Simulation summary

## amorphous-phase InGaZnO4, In atom (neighbours O at 2.07, 2.09, 2.18, 2.23 and 2.59 Å; H at 1.83 Å; nearest metal Ga at 3.11 Å; 1.83 Å from the defect) at interstitial H (charge -1; as H on metal; nearest metals In at 1.8 Å, Zn at 2.0 Å, In at 2.2 Å, In at 2.7 Å and Zn at 2.8 Å)
r2SCAN results
remark: not checked against measurements; a learned potential made the glass; usually not the lowest form at this charge; without the cell's charged background, about 0.2 eV higher per unit of positive charge; with the core hole its sign may differ
initial-state contribution to the In 1s binding energy shift from the average over In atoms in the defect-free film: -0.35 eV
defect-induced initial-state shift in the In 1s binding energy of the same atom: -0.27 eV